The recoil ejection of Si2HCl3 from the surface of HCl/Si(100) at a coverage of 6.8 HCl per nm² (starting from the clean p(2×2) buckled-dimer surface) (COM kick to Si2HCl3 along the outward normal, E_recoil = 23.22 eV, 2 Si-Si bonds to slab, group's Si at depth 3.16 Å from topmost atom, A_cell = 1.18 nm², T = 0 K, one run) was studied in r2SCAN molecular dynamics, where its force pulling the Si2HCl3 fragment back toward the surface at 9.87 fs equals 2.89 eV/Å, its force pulling the Si2HCl3 fragment back toward the surface at 20.24 fs equals 3.59 eV/Å, its force pulling the Si2HCl3 fragment back toward the surface at 30.69 fs equals 3.46 eV/Å, its force pulling the Si2HCl3 fragment back toward the surface at 41.23 fs equals 2.45 eV/Å, its force pulling the Si2HCl3 fragment back toward the surface at 51.91 fs equals 1.49 eV/Å and its force pulling the Si2HCl3 fragment back toward the surface at 64.59 fs equals 0.65 eV/Å.